Calculated properties

B2GP-PLYP-D3(BJ)//ωB97X-D3(BJ) gives gaseous PtI4 (name: platinum tetraiodide) (remark: not checked against measurements; probably a little low, as the bonds to iodine come out too short) a vertical electron affinity of 3.86 eV and an E(neutral) − E(anion) at the anion's equilibrium geometry of 4.10 eV. DFT-HSE06 gives interstitial Ta in α-Al2O3 (space group R-3c) (remark: a lower state may be missing; spin-orbit coupling matters here, and is left out; less sure for a partly filled d or f shell; the host's gap may be too narrow; this method missed its lab check) a (2−/3−) level relative to the valence band maximum of 7.71 eV and a (2−/3−) level's depth below the conduction band minimum of 0.40 eV. DFT-r2SCAN predicts that interstitial Mg in amorphous Ti37Al27C36 (geometry-optimized from the largest cavities, site average) (remark: a learned potential made the glass) has a μ(Mg) at the saddle point, lowest-barrier hop of 0.0 μB and a d_min(Mg–X), X = any atom, at the lowest-energy-barrier saddle point of 2.29 Å. DFT (LDA) predicts that monoclinic P21/c ZrO2 co-doped with Sr (3.12%) and Mo (3.12%) on the cation sublattice (no applied stress, one SQS realization with cell contents Zr30SrMoO64) (remark: not checked against measurements) has an average high-frequency dielectric constant ε∞ of 5.44. rev-vdW-DF2 gives the reaction HMe-amd* → Me-amd* + H* on Ni-terminated δ-Ni2Si(100) (axes b < a < c) (HMe-amd: N,N'-dimethylacetamidine, Me-amd: N,N'-dimethylacetamidinate) (remark: this method missed its lab check) an Ea from the adsorbed reactant of 0.92 eV and an Ea,app (from the gas-phase reactant) of -1.06 eV. rev-vdW-DF2 predicts that the band of the symmetric N-H stretch of weakly hydrogen-bonded NH2 bonded to Al (6 modes per cell) at the reacting site before the step N-H* + HfCl4 → N-HfCl3* + HCl on (NH2 + H)/AlN(10-10) at full coverage (one NH2 atop each surface Al, one H atop each surface N) (lateral cell size 0.9 nm²) has an intensity-weighted harmonic frequency ΣI_iω_i/ΣI_i of 3328 cm⁻¹. DD-r2SCAN predicts that an Y dopant on a Hf site in polar orthorhombic HfO2 (space group Pca21) (total magnetic moment 1 μB for q = 0 and 0 μB for q = -1) (remark: the same atoms are lower as another defect) has a mass-weighted displacement ΔQ between charge states 0 and -1 of 3.41 amu^½ Å and a largest atomic displacement between the 0 and -1 charge states of 0.16 Å. PBEsol + Boltzmann transport predicts that clean and atomically smooth fcc Cu(100) surface (periodic surface cell of 102 Å²) (remark: the same calculation in r2SCAN missed its lab check) has a surface diffuseness 1 − p (0 = fully specular) of 0.006, a resistivity increase due to surface scattering times film thickness, per surface, for thick films of 0.07 μΩ cm nm, a 1 - p, unrelaxed (0 for a specular surface) of 0.004 and a fully diffuse value of one surface's contribution to (ρ − ρ0)d in a thick film of 11.47 μΩ cm nm. DFT-PBEsol predicts that tetragonal Pd5SnP (space group P4/mmm) (structure optimized with r2SCAN) has a ρλ along the a axis at constant λ of 15.3 ×10⁻¹⁶ Ω m², a ρλ along the c axis at constant λ of 14.0 ×10⁻¹⁶ Ω m² and a constant-mean-free-path ρλ (harmonic mean over the three principal axes) of 14.9 ×10⁻¹⁶ Ω m². DFT-r2SCAN gives SnO2 (P42/mnm) heavily doped with As to 1.7×10²¹ cm⁻³ (6.25% substitution of Sn) (periodically repeated neutral dopants, lattice constants fixed at the undoped r2SCAN values, no SOC) (remark: not checked against measurements) a doping-induced valence band edge shift (aligned at the host cores) of 0.008 eV, an unfolded weight at the valence band edge Ev of 99 %, an As-projected weight of the valence-band edge of 0.0 %, a doping-induced conduction band edge shift (aligned at the host cores) of -0.494 eV, a spectral weight retained by the conduction band edge of 87 % and an As-projected weight of the conduction-band edge of 9.3 %. B2GP-PLYP-D3(BJ)//ωB97X-D3(BJ) predicts that the gas-phase dissociative ionization e⁻ + ZnEt(NEt2) → ZnEt⁺ + NEt2 + 2 e⁻ (remark: not checked against measurements) has a thermochemical reaction threshold ΔE(0 K) of 9.97 eV. LAK + Boltzmann transport with a constant mean free path predicts that PdAsSe (space group P213) (r2SCAN structure) (remark: the same calculation in r2SCAN missed its lab check; the mean Hall coefficient's sign depends on the scattering that is assumed) has an ordinary Hall coefficient R0 in the weak-field limit at 295 K (negative for electron-like carriers) of 2.91 ×10⁻¹⁰ m³/C.